Simulation summary

Compound; Space group; Functional; Volume [Å³ per atom]
Ra2Sb2Zn; Ibam; r2SCAN+rVV10; 38.0
ZrCu5; F-43m; r2SCAN; 13.2
AsBi2Te6Tl3; C2/m; r2SCAN+rVV10; 33.2
AgAu2Mg; I-4m2; r2SCAN; 17.3